Simulation summary

According to r2SCAN meta-GGA, orthorhombic LaSi2Ge3 (space group Imm2) has a mean distance from Si to its 3 nearest neighbours of 2.494 Å.